Simulation summary

r2SCAN+rVV10 predicts that Ge3S4Te2 in P3m1, No. 156 (on the lattice of Sn3S4Te2) (remark: doubtful: two programs disagree under rVV10) has an average distance from the Ge site to its 6 nearest neighbors of 2.635 Å.